Compound  Symmetry  Method  Calculated direct band gap [eV]  observed
BaCdOS  Cmcm  HSE06  2.78  -
ordered In0.5Al0.5P  P-4m2  HSE06  2.49  In0.5Al0.5P (alloy, F-43m): smallest direct gap 2.61 eV (film, 6e+17 carriers per cm³, p-type cladding layer in laser structure, photoreflectance)
(C3NSCl3)2(Cl2)  P-1  PBE+D3  3.05  -
LiCo2CrO4  P-1  r²SCAN+U  2.15  -